Simulation summary

rev-vdW-DF2 run on the reaction CHOH* → COH* + H* on Ru(10-15) (remark: not checked against measurements) finished: surface reaction energy ΔE, each adsorbate in its own cell = -0.55 eV
optB88-vdW//rev-vdW-DF2 run on surface reaction C2H5(ads) + O(ads) → C2H4(ads) + OH(ads) on Mo(321) (remark: not checked against measurements) finished: surface reaction energy ΔE, each adsorbate in its own cell = 0.51 eV